Within HSE06 on r2SCAN+rVV10 geometries, a free-standing (011) slab of polar orthorhombic (Pca21) HfO<sub>2</sub> with 8 cation layers (clean slab at -3% equibiaxial strain, polar axis along [001]) (remark: this method missed its lab check; it may have no barrier to the lower form; only metastable; the k-mesh can miss a band edge) is found to have a bulk-referenced ionization potential of the positively polarized surface of 7.26 eV and an ionization energy from the bulk VBM at the negative polar surface of 8.93 eV. an isolated slab with 6 metal-atom layers built from bulk P21/c Hf<sub>0.5</sub>Zr<sub>0.5</sub>O<sub>2</sub> in the (100) orientation (alternating Hf/Zr layers, coverage of 1 HF per 27 Å² surface cell on each side) was studied in one-shot HSE06 on r2SCAN+rVV10 orbitals and geometries (remark: not checked against measurements; sensitive to the arrangement of H; the k-mesh can miss a band edge), where its ionization energy averaged over both surfaces equals 9.06 eV, its depth of the conduction band minimum below the vacuum level, averaged over both faces equals 3.46 eV and its calculated bandgap (counting any surface states) equals 5.6 eV. Within one-shot HSE06 on r2SCAN+rVV10 orbitals and geometries, a free-standing (100) slab of antipolar orthorhombic (Pbca) ZrO<sub>2</sub> with 6 cation layers (indices based on a 10.1 × 5.3 × 5.1 Å unit cell, -1.5% in-plane biaxial strain, no adsorbates) (remark: this method missed its lab check; the k-mesh can miss a band edge) is found to have an ionisation potential from the bulk valence band maximum averaged over the two faces of 8.41 eV.